With r2SCAN+rVV10, we obtain for the Zr6CuBi2(11-20) surface in P-62m, #189 a surface energy of 1.67 J/m2.
With strained cells' stresses (r2SCAN), we obtain for wurtzite-stannite Cu2CdSiS4 (temperature: 300, bands: hse06, carriers: holes, doping: 19) a longitudinal modulus, as AMSET was given it of 121 GPa.
With r²SCAN, we obtain for the Tc5Si3(211) surface in I4/mcm, #140 a work function of 4.74 eV.
With r²SCAN, we obtain for Ca2Al3 in R-3m, #166 a volume of 23.6 Å³/atom.
Calculations on Ni3Cu13 in C2/m, #12 with r²SCAN yield a net magnetic moment of 0.00 μB/atom.
With r2SCAN+rVV10, we obtain for ZrP2Se6 in R3, #146 a bulk modulus of 18 GPa.
Calculations on zircon-type scandium arsenate with HSE06 yield a calculated least direct gap of 6.09 eV, a density of 4.42 g/cm³ and an energy above competing phases of -114 meV/atom.
Calculations on Ho2Al2Ge3 in C2/m, #12 with r²SCAN yield a formation energy of -0.62 eV/atom.
With r²SCAN, we obtain for Li4Ca3Si2N6 in C2/m, #12 (spin-paired calculation) a volume of 11.2 Å³/atom.
Calculations on Ca2Ni3O8 in C2/m with r2SCAN+U+rVV10 yield a volume of 10.9 Å³/atom.
Calculations on the Cd6In(111) surface in P4/mmm, #123 with r²SCAN yield a work function of 3.97 eV.
Calculations on BaCa2MgSi2O8 in P-3, #147 with HSE06 yield a calculated least direct gap of 7.06 eV and a calculated band gap with spin-orbit coupling of 6.93 eV.